Simulation summary

## MgB4O5(OH)4·7H2O in P-1
r2SCAN+rVV10 results
electron effective mass along an axis tilted 19 degrees from [11̄1]: 0.56 m₀
electron effective mass along an axis tilted 12 degrees from [111]: 0.58 m₀
electron mass 27° off the a-axis: 0.61 m₀

## Cl₈Cu₂KMn in P1̄
r2SCAN+U+rVV10 results
electron effective mass along an axis tilted 11 degrees from [11̄0]: 1.4 m₀
electron effective mass along an axis tilted 8 degrees from [111̄]: 4.7 m₀
electron effective mass along an axis tilted 13 degrees from [111]: 26 m₀

## Cd₃Li₂P₆Sr₄ in Cmcm
r²SCAN results
conduction-band effective mass along a: 0.53 m₀
electron effective mass along [001]: 0.75 m₀
electron effective mass along b: 0.82 m₀

## CrMnO₃ in P1̄
r2SCAN+U results
electron m* at 13° relative to the c axis: 2.6 m₀
electron effective mass along an axis tilted 15 degrees from [110]: 4.4 m₀
electron effective mass along an axis tilted 15 degrees from [11̄0]: 12 m₀

## C₁₄H₉F₅N₂O₂ in P2₁
r2SCAN+rVV10 results
electron effective mass along b: 3.4 m₀

## Cu₂Li₂Se₄Th in C2/m
r²SCAN results
electron effective mass along [001]: 0.43 m₀
electron effective mass along b: 0.66 m₀
electron effective mass perpendicular to the bc plane: 22 m₀

## K3PdHS2O6Cl2 in Cmc21
r²SCAN results
conduction-band effective mass along a: 0.95 m₀
electron effective mass along [001]: 2.5 m₀
electron effective mass along b: 3.1 m₀

## Cs2LiNp2S6 in C2/m
r2SCAN+rVV10 results
electron mass 4° off the a-axis: 2.2 m₀
electron effective mass along b: 2.3 m₀
electron effective mass along a direction 4° from the reciprocal axis c*: 11 m₀